moly disilicide in I4/mmm, C11b-type structure, compressive loading in the [001] direction, uniaxial stress state by RPBE (remark: past the first instability in r2SCAN) => true compressive stress at 30% compression 391.7 GPa
cobalt disilicide in Fm-3m, fluorite structure, uniaxial compression along [110], other stress components relaxed by r²SCAN => true compressive stress at 0.8% compression 1.66 GPa, true compressive stress at 2% compression 3.94 GPa, true compressive stress at 4% compression 6.73 GPa
titanium(III) nitride in Fm-3m, under [100] uniaxial compressive stress by GGA-PBEsol (remark: past the first instability in r2SCAN) => true compressive stress at 14% compression 186.1 GPa, true compressive stress at 16% compression 234.8 GPa, true compressive stress at 18% compression 289.8 GPa, true compressive stress at 20% compression 353.2 GPa, true compressive stress at 22% compression 420.0 GPa, true compressive stress at 24% compression 481.0 GPa
silicon(IV) oxide in P3₁21, α-quartz phase, under uniaxial compressive stress along [0001] by RPBE => true compressive stress at 0.8% compression 0.71 GPa, true compressive stress at 2% compression 1.74 GPa, true compressive stress at 4% compression 3.52 GPa, true compressive stress at 6% compression 5.32 GPa, true compressive stress at 8% compression 7.12 GPa, true compressive stress at 10% compression 8.81 GPa